Compound  Space group  System  Method  Result
Y3Co2Al9  Immm  neutral C interstitial, 28-atom cell  r²SCAN  mean density of states in a window of roughly ±0.4 eV centred on EF 0.328 states/eV per atom
PtOF2  Pca21  sheet, 1 layer  SevenNet-l3i5+D3(BJ) (machine-learned potential)  energy of cleavage 0.13 J m-2
YScCu  -  (110)-oriented film, about 12 Å thick (on the ordered crystal's own axes), with Pd for the outermost Cu  HSE06  mean density of states in a window of roughly ±0.2 eV centred on EF 0.634 states/eV per atom; spin polarisation in the vicinity of the Fermi level 19.47 %; maximum spin magnetic moment on a single atom 0.140 Bohr magnetons
Au2Ag3Zn6  C2/m  (100) surface, 6.2 Å film  GGA-PBEsol  specific surface energy 0.86 J m-2